Computed values

| crystal | space group | method | remark | energy of mixing from K3AuSe2 and K3AuS2 in the R-3c structure [meV/atom] |
|---|---|---|---|---|
| K6Au2SeS3 | R3 | WC | doubtful: it includes the strain energy of another functional's geometry | 1.338 |
| K6Au2Se3S | R3 | HSE06 | doubtful: it includes the strain energy of another functional's geometry | 1.356 |